First-principles data

According to r2SCAN, carbon at the nitrogen position (C_N) (site 1 of 2) in Hf5ScN6 in C2/m, no. 12 (1/18 substitution) has a lattice constant a of 5.542 Å, a lattice constant b of 9.608 Å, a lattice constant c of 5.537 Å, a mean distance from the doped site to its 6 nearest neighbours of 2.232 Å and a change in volume per atom of 0.499 %.